monoclinic ordered GeS0.25Se0.75 in Pm; r²SCAN+rVV10; formation energy from the elements: -0.24 eV/atom
rhombohedral cadmium tin arsenide in R-3m, (11-20) surface plane, 6.0 Å thick film; PET-MAD-S 1.6 (machine-learned potential); surface energy per unit area: 0.61 J/m^2